Relaxed structures from a DFT study of these cases:
- N on O's site with added H near the interface of amorphous Al2O3 on amorphous InGa3Zn2O8
- N on O's site near the interface of amorphous Al2O3 on amorphous InGa3Zn2O8

They can include metastable forms and reference structures, such as a clean host or a free molecule. Learned potentials proposed many of the starting structures, and made any amorphous part.

A periodic cell (Al52Ga30HIn10NO157Zn20, charge +4), relaxed in r2SCAN:
271
Lattice="11 0 0 0 11 0 0 0 25.3497" pbc="T T T"
Ga 8.49 3.962 0.021
O 0.374 9.995 0.196
Ga 5.36 5.08 0.259
In 2.514 3.886 0.408
O 7.873 9.095 0.484
Zn 3.678 0.811 0.819
Ga 9.654 9.168 0.82
O 9.083 5.454 0.989
O 6.289 6.634 0.977
Zn 8.064 1.088 1.125
O 5.878 3.312 1.149
O 3.741 5.489 1.116
Ga 3.211 7.235 1.062
In 0.034 6.255 1.173
O 1.507 7.878 1.291
O 9.103 2.802 1.375
Zn 0.109 2.975 1.583
O 0.411 1.075 1.674
O 3.005 2.399 1.802
Zn 1.449 9.985 1.816
O 9.122 10.649 2.025
O 9.931 7.895 2.249
O 3.193 10.554 2.242
O 0.783 4.621 2.343
O 6.609 0.8 2.363
Zn 8.465 6.54 2.536
O 4.295 7.858 2.457
Ga 5.979 2.508 2.784
Ga 5.844 6.883 2.794
Ga 10.337 0.511 3.129
Zn 9.059 3.638 3.078
In 7.321 9.976 3.121
O 7.274 7.925 3.288
Ga 4.018 9.436 3.368
Ga 2.857 2.178 3.609
O 0.446 9.999 3.571
O 6.009 5.399 3.833
Ga 10.738 8.253 3.841
O 7.355 2.972 3.985
O 9.098 5.322 3.955
O 9.946 2.027 4.091
O 4.662 2.428 4.068
Ga 1.196 5 4.117
O 0.947 6.91 4.069
O 5.503 9.96 4.306
O 1.656 3.154 4.562
O 8.56 10.872 4.712
O 2.929 0.767 4.979
O 3.202 8.865 4.992
Zn 1.783 10.204 4.983
Ga 7.98 1.608 5.097
O 2.885 5.433 5.107
In 7.627 4.785 5.304
Zn 4.76 5.557 5.285
Zn 2.29 7.246 5.512
O 9.917 8.273 5.463
Ga 4.685 1.311 5.582
Zn 10.64 2.931 5.697
O 0.271 4.817 5.838
Ga 5.137 9.006 5.892
Zn 10.361 6.488 6.144
O 5.331 7.229 6.071
O 6.433 1.078 6.152
O 8.669 2.866 6.345
In 8.895 9.764 6.452
O 0.666 10.552 6.528
In 2.227 4.074 6.634
O 5.988 4.462 6.674
O 3.752 2.46 6.85
O 8.571 6.056 6.896
O 6.933 9.159 6.921
Zn 2.002 0.965 6.962
O 1.124 7.372 7.121
O 4.561 10.384 7.057
O 0.84 2.516 7.307
Zn 6.871 7.093 7.258
Ga 0.61 9.072 7.6
Ga 6.366 10.779 7.779
N 6.131 5.144 7.939
O 8.341 0.247 8.045
O 3.018 5.366 8.051
In 7.795 2.432 8.219
O 9.861 9.054 8.311
Ga 4.259 1.993 8.541
Zn 9.033 5.142 8.545
O 7.117 4.459 8.725
Zn 2.374 7.107 8.73
Ga 3.709 9.826 8.741
O 3.019 0.646 8.768
O 5.989 1.47 8.751
O 4.131 8.034 8.781
O 1.798 9.332 8.943
Ga 0.142 2.622 9.02
Ga 4.52 4.999 8.99
O 9.47 3.346 9.221
O 7.48 7.462 9.402
O 5.664 10.07 9.574
O 10.926 0.873 9.655
H 7.452 6.522 9.66
Ga 9.308 10.975 9.689
O 4.106 3.317 9.776
O 1.254 3.872 9.834
Ga 9.319 8.025 9.751
O 9.906 6.316 9.92
Zn 1.631 10.987 10.088
In 5.528 8.073 10.313
O 8.086 1.166 10.516
O 4.818 6.003 10.498
Zn 6.204 0.628 10.637
O 1.912 6.819 10.78
Ga 2.622 3.187 10.888
O 9.488 9.486 10.903
In 0.275 5.314 11.134
O 3.023 9.777 11.114
O 2.159 1.5 11.395
In 9.055 2.528 11.715
Ga 3.456 6.092 11.695
Ga 2.092 8.444 11.923
O 5.136 1.134 12.121
O 10.83 3.446 12.076
O 6.249 7.588 12.146
O 3.009 4.396 12.232
O 8.176 4.49 12.183
Zn 3.535 0.164 12.395
Zn 7.761 6.311 12.35
O 10.157 0.783 12.753
Ga 0.915 1.293 12.799
Ga 9.839 9.315 12.834
O 3.424 7.492 12.895
O 0.532 8.364 12.933
O 8.584 7.946 13.117
O 0.394 5.636 13.207
O 1.905 10.832 13.437
Ga 6.151 1.734 13.504
O 8.008 2.037 13.63
Ga 6.835 8.548 13.622
O 5.999 3.592 13.652
Zn 4.16 4.032 13.731
Al 0.118 3.993 13.863
Al 7.812 3.987 13.867
O 6.628 10.327 13.861
O 1.272 2.608 13.967
Al 0.621 7.041 14.207
O 9.733 10.018 14.537
O 9.489 3.903 14.602
Ga 9.406 0.887 14.665
O 7.51 5.631 14.675
Al 3.741 7.467 14.747
O 4.25 5.691 14.887
O 5.83 7.656 15.008
O 3.416 9.255 15.041
O 2.083 6.739 15.102
Al 2.037 10.398 15.132
O 5.518 1.4 15.241
O 10.368 7.247 15.384
O 3.291 3.406 15.468
Al 6.488 10.932 15.497
Al 5.897 5.814 15.572
O 0.831 4.248 15.699
Al 8.783 6.49 15.726
Al 1.495 2.442 15.766
Al 2.512 5.097 15.766
O 10.561 1.849 15.899
O 8.106 0.359 16.029
O 2.346 0.894 15.999
Al 10.011 8.958 16.005
O 8.309 8.224 16.075
O 0.749 9.583 16.056
Al 4.786 2.741 16.217
Al 9.844 3.514 16.387
O 5.86 4.157 16.451
O 5.764 9.767 16.555
Al 6.663 8.21 16.729
Al 4.105 9.286 16.687
O 9.057 5.148 16.88
O 4.101 7.561 16.915
O 8.15 2.842 16.973
O 6.795 6.372 17.117
Al 7.395 4.405 17.338
O 2.631 5.265 17.513
Al 8.088 1.211 17.576
O 2.997 10.133 17.641
O 4.361 1.95 17.696
O 1.634 2.537 17.718
Al 1.235 9.566 17.787
Al 2.765 0.966 17.896
Al 2.975 6.91 18.111
O 10.309 9.088 18.143
O 10.415 3.432 18.199
O 1.51 7.886 18.229
O 6.627 0.593 18.358
Al 1.394 4.266 18.402
O 7.004 8.521 18.45
O 1.048 0.181 18.573
O 9.479 0.795 18.578
Al 0.051 1.77 18.565
O 0.308 5.627 18.783
Al 7.407 6.819 18.896
Al 9.604 4.98 19.003
Al 10.896 7.379 18.997
O 7.641 4.715 19.058
O 9.149 6.789 19.053
Al 5.195 1.516 19.218
Al 6.525 10.033 19.371
Al 9.586 10.204 19.411
O 3.486 0.86 19.698
O 3.648 6.74 19.71
O 4.93 9.278 19.748
O 2.235 4.112 20.026
O 6.12 6.394 20.034
O 6.019 2.871 20.132
O 0.683 1.876 20.253
O 8.071 9.98 20.294
Al 6.294 4.657 20.443
Al 1.223 0.116 20.477
O 5.789 0.408 20.641
O 2.314 9.661 20.632
O 0.281 7.485 20.721
Al 5.075 7.742 20.664
Al 3.986 10.428 20.741
O 9.863 4.646 20.762
Al 3.148 5.456 20.784
O 10.637 10.333 20.783
Al 1.605 2.949 21.246
Al 6.597 1.758 21.47
O 4.592 4.679 21.495
Al 0.245 5.75 21.502
Al 1.891 8.085 21.543
O 1.988 6.222 21.826
O 6.421 8.307 21.788
O 8.312 2.126 21.915
O 7.353 4.788 21.91
Al 8.902 3.867 22.024
O 3.798 7.997 21.96
Al 7.738 9.398 21.953
O 1.258 0.379 22.292
O 2.962 2.383 22.301
O 0.758 4.002 22.308
Al 10.829 10.162 22.575
O 4.13 10.764 22.603
Al 4.327 3.411 22.704
O 9.304 9.004 22.717
O 5.746 2.389 22.875
O 10.361 6.008 23.01
O 1.018 8.824 23.032
O 7.211 10.884 22.952
Al 2.732 0.762 23.098
Al 6.822 5.725 23.3
Al 8.516 1.129 23.424
Al 9.542 7.43 23.529
Al 4.38 7.828 23.581
Al 5.55 10.633 23.741
O 10.115 0.468 23.82
O 9.429 3.752 23.754
Al 0.144 4.313 23.897
O 5.263 6.316 23.89
O 7.857 6.997 23.943
O 5.548 8.955 24.382
O 4.266 3.656 24.482
O 6.85 4.402 24.545
O 3.004 7.978 24.697
O 2.274 0.662 24.772
O 7.671 1.882 24.772
Al 5.923 2.506 24.758
Al 1.198 8.464 24.772
O 5.19 0.85 24.976
O 0.643 2.782 24.982
O 1.142 5.304 24.996
O 10.458 7.779 25.001
Al 0.515 0.889 25.126
Al 6.84 7.911 25.133

A periodic cell (Al52Ga30HIn10NO157Zn20, charge +4), relaxed in r2SCAN:
271
Lattice="11 0 0 0 11 0 0 0 25.3497" pbc="T T T"
Ga 8.487 3.972 0.023
Ga 5.355 5.082 0.245
O 0.375 9.999 0.203
In 2.513 3.886 0.394
O 7.877 9.096 0.489
Zn 3.68 0.795 0.809
Ga 9.657 9.17 0.83
O 9.072 5.466 0.993
O 6.281 6.642 0.955
Zn 8.08 1.093 1.119
O 5.881 3.314 1.146
O 3.738 5.49 1.11
Ga 3.209 7.235 1.052
In 0.027 6.263 1.156
O 1.508 7.884 1.284
O 9.102 2.814 1.377
Zn 0.108 2.974 1.59
O 0.414 1.075 1.687
O 3.016 2.394 1.773
Zn 1.441 9.988 1.831
O 9.131 10.655 2.024
O 0.769 4.636 2.33
O 9.938 7.894 2.265
O 3.176 10.587 2.285
O 6.624 0.804 2.354
O 4.295 7.87 2.443
Zn 8.472 6.54 2.557
Ga 5.989 2.507 2.78
Ga 5.851 6.897 2.764
Zn 9.057 3.645 3.086
In 7.326 9.985 3.114
Ga 10.33 0.514 3.152
O 7.276 7.936 3.282
Ga 4.011 9.431 3.376
Ga 2.875 2.135 3.571
O 0.437 9.992 3.586
O 6.022 5.415 3.806
Ga 10.74 8.237 3.866
O 7.355 2.98 3.99
O 9.101 5.325 3.975
O 9.979 2.056 4.092
O 4.668 2.366 4.056
Ga 1.187 5.032 4.092
O 0.995 6.928 4.056
O 5.502 9.969 4.297
O 1.721 3.194 4.495
O 8.591 10.893 4.696
O 2.89 0.787 5.019
O 3.209 8.864 5.003
Zn 1.786 10.2 4.984
Ga 7.963 1.612 5.105
O 2.918 5.473 5.179
In 7.628 4.795 5.332
Zn 4.797 5.63 5.254
Zn 2.268 7.27 5.549
O 9.951 8.245 5.51
Ga 4.676 1.27 5.59
Zn 10.585 2.967 5.726
O 0.297 4.812 5.807
Ga 5.193 9.012 5.893
O 6.433 1.081 6.145
O 5.389 7.241 6.123
Zn 10.334 6.438 6.225
O 8.661 2.86 6.354
In 8.938 9.791 6.449
In 2.277 3.959 6.478
O 0.637 10.535 6.52
O 5.931 4.45 6.631
O 3.789 2.465 6.868
O 8.558 5.996 6.936
O 6.962 9.217 6.869
Zn 1.96 0.922 7.012
O 4.574 10.396 7.043
O 1.129 7.344 7.174
O 0.843 2.53 7.312
Zn 6.923 7.127 7.354
Ga 0.598 9.059 7.602
Ga 6.39 10.799 7.763
N 6.061 5.103 7.893
O 8.364 0.275 8.032
O 2.826 5.208 8.245
In 7.832 2.426 8.253
O 9.881 9.131 8.348
Ga 4.271 1.965 8.561
O 7.008 4.372 8.712
Ga 3.764 9.816 8.749
O 3.021 0.632 8.763
O 6.002 1.461 8.76
Zn 8.772 5.297 8.794
Zn 2.348 7.237 8.819
O 4.146 8.002 8.757
H 2.183 4.726 8.879
O 1.834 9.335 8.907
Ga 0.117 2.675 9.018
Ga 4.553 4.936 9.048
O 9.454 3.395 9.283
O 7.527 7.463 9.283
O 10.947 0.91 9.642
O 5.652 10.053 9.554
Ga 9.205 8.053 9.734
Ga 9.345 10.962 9.674
O 4.075 3.284 9.803
O 1.296 3.929 9.819
O 9.936 6.384 9.963
Zn 1.632 10.986 10.084
In 5.703 7.978 10.166
O 8.113 1.155 10.505
O 4.804 5.986 10.494
Zn 6.241 0.586 10.639
O 1.933 6.838 10.803
O 9.495 9.496 10.923
Ga 2.61 3.188 10.961
O 2.973 9.8 11.112
In 0.255 5.387 11.178
O 2.158 1.5 11.407
In 9.092 2.544 11.691
Ga 3.488 6.133 11.728
O 10.875 3.496 12.045
Ga 2.097 8.47 11.973
O 5.15 1.126 12.104
O 6.212 7.551 12.104
O 3.024 4.429 12.249
O 8.195 4.49 12.151
Zn 7.718 6.295 12.159
Zn 3.558 0.151 12.394
O 10.168 0.881 12.769
Ga 0.94 1.277 12.827
Ga 9.806 9.22 12.819
O 3.418 7.508 12.938
O 0.531 8.344 12.956
O 8.56 7.867 13.085
O 0.441 5.643 13.242
O 1.921 10.814 13.444
Ga 6.149 1.776 13.477
O 8 2.058 13.607
O 5.996 3.625 13.62
Ga 6.815 8.488 13.588
Zn 4.155 4.036 13.754
Al 7.826 4.009 13.841
O 6.63 10.27 13.827
Al 0.143 3.993 13.857
O 1.307 2.619 13.961
Al 0.643 7.043 14.244
O 9.726 10.011 14.481
Ga 9.409 0.897 14.629
O 9.508 3.906 14.578
O 7.509 5.606 14.694
Al 3.753 7.47 14.792
O 4.241 5.683 14.913
O 5.817 7.634 15.001
O 3.417 9.259 15.061
Al 2.039 10.395 15.146
O 5.527 1.392 15.209
O 2.092 6.75 15.154
O 10.362 7.253 15.385
Al 6.496 10.911 15.444
O 3.298 3.396 15.481
Al 5.902 5.792 15.572
O 0.841 4.244 15.705
Al 8.78 6.484 15.713
Al 1.501 2.442 15.768
Al 2.523 5.093 15.783
O 10.57 1.849 15.879
O 8.111 0.35 15.995
O 2.347 0.893 16
Al 9.993 8.967 15.971
O 8.299 8.223 16.053
O 0.728 9.595 16.053
Al 4.795 2.719 16.213
Al 9.853 3.513 16.372
O 5.863 4.136 16.452
O 5.771 9.771 16.535
Al 6.655 8.204 16.715
Al 4.111 9.301 16.703
O 9.065 5.145 16.873
O 4.111 7.572 16.925
O 8.162 2.833 16.953
O 6.793 6.366 17.113
Al 7.405 4.394 17.326
Al 8.091 1.199 17.548
O 2.638 5.261 17.528
O 2.985 10.133 17.645
O 4.367 1.928 17.689
O 1.637 2.534 17.721
Al 1.218 9.564 17.787
Al 2.762 0.965 17.9
Al 2.975 6.914 18.112
O 10.418 3.432 18.193
O 1.507 7.885 18.224
O 10.31 9.087 18.155
O 6.635 0.589 18.351
Al 1.392 4.264 18.406
O 7.001 8.519 18.436
O 1.042 0.181 18.574
O 9.477 0.792 18.563
Al 0.048 1.77 18.563
O 0.309 5.627 18.788
Al 7.404 6.817 18.883
O 7.643 4.705 19.048
Al 9.603 4.977 18.997
O 9.146 6.785 19.047
Al 10.891 7.38 18.994
Al 5.201 1.51 19.213
Al 6.528 10.03 19.36
Al 9.586 10.207 19.41
O 3.486 0.861 19.699
O 3.648 6.742 19.71
O 4.929 9.278 19.738
O 2.235 4.11 20.028
O 6.123 6.392 20.026
O 6.019 2.867 20.129
O 0.679 1.878 20.252
O 8.07 9.975 20.287
Al 6.297 4.654 20.433
Al 1.22 0.118 20.475
O 5.793 0.405 20.636
O 2.311 9.663 20.63
O 0.278 7.488 20.72
Al 5.074 7.741 20.656
Al 3.986 10.426 20.736
O 9.861 4.646 20.76
Al 3.148 5.456 20.782
O 10.632 10.342 20.785
Al 1.603 2.948 21.247
Al 6.6 1.755 21.466
O 4.593 4.677 21.488
Al 0.243 5.752 21.496
Al 1.889 8.086 21.54
O 1.987 6.223 21.822
O 6.418 8.307 21.783
O 8.314 2.126 21.913
O 7.352 4.787 21.904
Al 7.737 9.397 21.947
Al 8.902 3.867 22.021
O 3.797 8.002 21.953
O 1.257 0.382 22.29
O 2.961 2.384 22.303
O 0.755 4.001 22.307
Al 10.827 10.167 22.574
O 4.13 10.766 22.598
Al 4.331 3.409 22.697
O 9.302 9.008 22.715
O 5.747 2.385 22.872
O 7.212 10.885 22.946
O 10.362 6.012 23.008
O 1.015 8.828 23.031
Al 2.732 0.761 23.095
Al 6.822 5.728 23.291
Al 8.517 1.129 23.422
Al 9.543 7.434 23.524
Al 4.383 7.831 23.572
Al 5.552 10.635 23.733
O 10.116 0.469 23.824
O 9.426 3.759 23.755
Al 0.141 4.314 23.893
O 5.258 6.314 23.876
O 7.858 7.001 23.935
O 5.552 8.957 24.375
O 4.27 3.657 24.476
O 6.849 4.405 24.54
O 3.007 7.985 24.69
O 2.272 0.655 24.769
O 7.673 1.882 24.77
Al 5.925 2.505 24.757
Al 1.2 8.474 24.771
O 5.192 0.846 24.974
O 0.643 2.781 24.985
O 1.141 5.306 24.988
O 10.455 7.787 25
Al 0.516 0.889 25.132
Al 6.846 7.919 25.124

A periodic cell (Al52Ga30HIn10NO157Zn20), relaxed in r2SCAN:
271
Lattice="11 0 0 0 11 0 0 0 25.3497" pbc="T T T"
Ga 8.319 3.933 0.238
O 7.815 9.374 0.187
O 0.23 9.909 0.239
In 2.468 3.924 0.401
Zn 3.567 0.671 0.617
Zn 7.493 0.322 0.684
O 5.575 7.196 0.71
Ga 9.534 9.099 0.884
Ga 5.498 5.248 0.961
Ga 3.398 7.359 1
O 3.641 5.485 1.133
O 8.891 5.499 1.14
O 5.76 3.2 1.191
In 10.928 6.213 1.238
O 1.471 7.745 1.186
O 2.945 2.274 1.585
O 8.894 2.851 1.626
Zn 10.842 2.862 1.646
O 3.23 10.056 1.607
O 0.297 0.981 1.722
Zn 1.356 9.753 1.871
O 8.911 10.55 2.096
O 6.234 0.342 2.179
O 0.726 4.455 2.239
O 9.758 7.815 2.286
Ga 6.01 2.098 2.596
O 5.936 5.508 2.816
Zn 8.211 6.352 2.771
O 3.894 7.83 2.797
Ga 10.18 0.431 3.119
O 7.184 7.953 3.243
Ga 3.782 9.829 3.322
Ga 2.793 1.988 3.361
Zn 8.732 3.562 3.399
Ga 5.542 7.238 3.439
In 7.256 9.991 3.457
O 0.278 9.858 3.558
O 4.586 2.512 3.794
O 0.808 6.726 3.81
Zn 4.675 4.55 3.899
Ga 10.596 8.104 3.912
O 2.804 0.301 4.013
O 7.146 2.444 4.022
Ga 1.19 4.763 3.988
O 9.828 1.905 4.181
O 8.62 5.21 4.339
Zn 2.652 7.124 4.312
O 5.327 9.804 4.337
O 1.72 2.916 4.456
O 2.996 5.226 4.51
O 8.642 10.663 4.906
O 2.84 8.911 5.009
Zn 1.512 10.375 5.043
Ga 8.263 1.485 5.229
O 5.027 7.205 5.293
Ga 5.5 2.41 5.473
O 5.748 4.249 5.602
O 9.911 8.03 5.599
O 0.491 4.749 5.721
Ga 4.543 8.918 5.797
O 6.529 0.982 6.058
In 7.652 5.082 6.21
In 2.342 3.707 6.354
Zn 10.708 6.414 6.433
O 4.016 2.318 6.624
O 8.495 2.797 6.58
Zn 10.28 3.525 6.557
Zn 4.734 5.77 6.628
O 0.508 10.364 6.646
In 9.199 9.689 6.709
O 7.185 9.228 7.213
O 4.487 10.018 7.252
O 9.422 5.277 7.38
O 1.242 7.18 7.352
Ga 6.195 10.761 7.43
O 0.809 2.523 7.457
Zn 1.571 0.661 7.627
O 3.256 5.044 7.595
N 6.364 5.949 7.716
Ga 0.886 8.864 7.769
O 8.978 0.285 8.162
Ga 4.423 2.043 8.387
O 10.163 8.873 8.507
In 8.053 2.154 8.61
O 4.044 7.657 8.602
O 6.06 1.16 8.697
Zn 2.395 6.372 8.679
In 6.498 7.827 8.678
O 2.091 9.781 8.757
O 2.903 1.239 8.907
Ga 3.889 9.435 9.106
Ga 5.826 4.835 9.18
Ga 0.533 2.675 9.302
Zn 9.011 5.024 9.262
H 4.398 7.033 9.363
O 7.377 3.924 9.475
O 9.795 3.147 9.586
O 4.625 3.404 9.611
O 5.679 9.637 9.656
O 0.294 0.895 9.94
O 1.694 3.985 9.906
Ga 9.68 10.936 9.87
Ga 9.667 7.914 9.993
O 7.927 7.409 10.093
O 5.08 6.172 10.218
Zn 2.04 0.156 10.319
O 10.204 6.197 10.302
Zn 6.385 0.2 10.59
O 8.245 0.977 10.618
O 2.015 6.923 10.611
Ga 3.215 3.362 10.803
O 9.957 9.475 11.048
O 3.156 9.734 11.117
In 0.779 5.339 11.302
O 2.591 1.777 11.576
In 9.22 2.599 11.697
Zn 7.948 6.319 11.769
Ga 2.271 8.266 11.871
Ga 4.598 6.283 11.965
O 5.389 0.995 12.054
O 0.08 3.48 12.144
O 3.579 4.649 12.109
O 8.346 4.492 12.2
Zn 3.73 0.168 12.476
O 6.225 6.855 12.567
Ga 1.109 1.549 12.751
O 10.338 1.021 12.851
Ga 9.964 9.14 12.9
O 3.577 7.496 12.973
O 8.638 7.842 13.019
O 0.745 8.343 13.027
Ga 6.251 1.853 13.399
O 0.673 5.642 13.366
O 2.032 10.982 13.404
O 8.088 2.108 13.632
O 6.05 3.671 13.639
Ga 6.884 8.24 13.616
Zn 4.148 4.041 13.807
O 6.66 10.033 13.793
Al 0.226 4.039 13.938
Al 7.894 4.088 13.852
O 1.426 2.726 14.073
Al 0.774 7.081 14.32
O 9.775 10.021 14.5
Ga 9.505 0.934 14.609
O 9.586 3.994 14.643
O 7.564 5.593 14.825
Al 3.825 7.515 14.837
O 4.27 5.699 14.988
O 5.574 1.36 15.11
O 5.83 7.619 15.126
O 3.469 9.317 15.085
Al 2.086 10.461 15.082
O 2.18 6.825 15.286
Al 6.539 10.844 15.323
O 10.416 7.282 15.39
O 3.373 3.42 15.535
Al 5.936 5.791 15.624
Al 8.85 6.487 15.746
Al 1.563 2.494 15.836
O 0.92 4.299 15.841
O 8.12 0.386 15.927
O 10.609 1.897 15.935
Al 2.615 5.137 15.854
O 2.378 0.926 16.017
Al 10.029 8.994 16.008
O 0.788 9.637 16.014
O 8.326 8.204 16.089
Al 4.877 2.684 16.178
Al 9.856 3.544 16.413
O 5.89 4.123 16.476
O 5.822 9.808 16.529
Al 4.155 9.37 16.74
Al 6.663 8.21 16.756
O 8.172 2.877 16.988
O 9.074 5.181 16.959
O 4.134 7.653 17.013
O 6.758 6.366 17.198
Al 7.392 4.438 17.381
Al 8.06 1.212 17.495
O 2.689 5.302 17.603
O 4.424 1.935 17.662
Al 1.269 9.633 17.745
O 3.011 10.201 17.665
O 1.678 2.571 17.752
Al 2.802 1.022 17.909
O 10.283 9.131 18.049
Al 2.963 6.979 18.142
O 10.454 3.48 18.19
O 1.504 7.968 18.223
O 6.637 0.617 18.341
Al 1.306 4.342 18.337
O 1.015 0.219 18.546
O 9.473 0.821 18.479
Al 0.039 1.8 18.494
O 6.959 8.542 18.479
O 0.237 5.743 18.569
Al 9.578 5.076 18.942
Al 10.865 7.445 18.937
Al 7.355 6.838 18.951
O 7.615 4.794 19.1
O 9.107 6.885 19.073
Al 5.238 1.558 19.219
Al 9.553 10.246 19.321
Al 6.476 10.062 19.398
O 4.817 9.357 19.638
O 3.494 0.949 19.668
O 3.552 6.803 19.775
O 6.06 2.916 20.124
O 1.97 4.252 20.066
O 6.052 6.449 20.094
O 0.573 1.902 20.213
O 8.068 10.102 20.223
Al 1.085 0.157 20.448
Al 6.231 4.705 20.524
O 5.806 0.465 20.627
Al 4.997 7.839 20.635
O 2.198 9.749 20.568
O 9.88 4.713 20.662
O 0.285 7.505 20.66
O 10.55 10.307 20.736
Al 3.873 10.476 20.667
Al 3.028 5.5 20.819
Al 1.374 3.036 21.237
O 4.454 4.601 21.376
Al 6.657 1.824 21.485
Al 0.13 5.839 21.528
Al 1.816 8.163 21.522
O 6.346 8.609 21.586
O 1.886 6.253 21.926
O 3.674 8.216 21.873
Al 7.7 9.592 21.885
O 8.335 2.359 21.964
O 7.266 4.886 22.025
Al 8.954 4.228 22.135
O 1.084 0.417 22.24
O 2.757 2.458 22.237
O 0.472 3.979 22.389
O 3.991 10.942 22.471
Al 10.711 10.186 22.565
Al 4.199 3.399 22.654
O 9.852 6.044 22.746
O 9.185 9.066 22.703
O 7.184 0.115 22.843
O 5.694 2.469 22.836
Al 2.551 0.833 23.02
O 0.9 8.842 23.018
Al 6.632 5.768 23.434
O 5.062 6.399 23.4
Al 8.516 1.382 23.46
Al 9.302 7.479 23.531
Al 4.257 7.909 23.48
Al 5.45 10.809 23.51
O 10.016 0.493 23.843
O 9.284 3.794 23.944
O 7.632 7.117 24.02
Al 0.05 3.993 24.064
O 5.426 9.147 24.125
O 4.077 3.499 24.411
O 2.925 8.007 24.625
O 2.112 0.558 24.663
Al 5.738 2.616 24.759
O 6.654 4.592 24.82
Al 1.102 8.396 24.768
O 5.166 0.871 24.889
O 7.561 1.924 24.859
O 0.929 5.202 24.973
O 10.315 7.71 24.967
Al 6.615 8.191 25.042
O 0.517 2.612 25.062
Al 0.407 0.767 25.198
